formula & symmetry & functional & result \\
\hline
In$_{2}$BaSb$_{2}$ & P-6m2 & HSE06 with spin-orbit coupling & HSE06+SOC band gap 0.09 eV; E$_{inv}$ (HSE06, negative for inverted bands) -0.16 eV \\
Sb$_{2}$TeS$_{2}$ & P2$_{1}$/c & r²SCAN+rVV10 & atomic volume 28.6 Å³ per atom \\